DFT results

According to PBEsol+D3(BJ), rhombohedral Zn6MgSe7 in R3m, No. 160 has a theoretical bandgap energy of 1.47 eV. According to MS-B86bl, rhombohedral Ga2B5N6P in R3m, No. 160 has an electronic density of states near the Fermi level (within about 0.4 eV) of 0.033 states/eV per atom. At the DFT-LDA level, Zn3SSeTe in Cm (+3.38% shear strain between [001] and [010]) shows a strain-induced change in total energy of 3.360 meV atom⁻¹ and a stress in shear of 1.424 GPa. According to DFT (r2SCAN), TaRhCu2 in I4/mmm has an E_f of -0.17 eV/atom. At the vdW-DF-cx level, rhombohedral CrMo2NbO6 in R3, No. 146 (remark: doubtful) shows a magnetic moment per atom of 0.09 μB per atom. According to DFT (PBEsol), cubic PdPt6Mg in Fm-3m, No. 225 (remark: doubtful) has an electronic density of states near the Fermi level (within about 0.2 eV) of 1.000 states/eV per atom. According to SevenNet-l3i5 (machine-learned potential), tetragonal SnScAgO4 in I-4, No. 82 (remark: without LO-TO splitting) has a highest-frequency Γ mode without LO–TO splitting of 708 1/cm. At the PBEsol+DMFT level, hexagonal NiHfAs in P6_3/mmc, No. 194 shows a maximum long-time d-shell magnetic moment in the paramagnetic phase of 0.045 μB, a largest instantaneous d-shell moment m_inst of 0.975 μB and a quasiparticle mass renormalization of 1.095. At the DFT-LDA level, orthorhombic NiB2 in Pmmn, No. 59 shows a cell volume per atom of 7.6 Å³ per atom. According to PET-OMAD-S+D3(BJ) (machine-learned potential), rhombohedral ordered MgS0.5Se0.5 in R-3m, No. 166 (+1% (0001) biaxial strain) has a lowest optical-branch frequency at the BZ center (negative for an imaginary mode) of 139.6 1/cm, a mean κ_lat (T = 300 K) of 6.928 W/(m·K), a κL (⊥ c, 300 K) of 6.601 W/(m·K), a lattice thermal conductivity κL along c at 300 K of 7.582 W/(m·K) and an average lattice thermal conductivity of the isotopically pure crystal at 300 K of 7.158 W/(m·K). According to BEEF-vdW, MgSc2CSn in P4/mmm has an E_f of -0.57 eV/atom. According to DFT (r2SCAN), tetragonal ordered BeS0.8Te0.2 in I-4m2, No. 119 has a me* of 0.40 m0.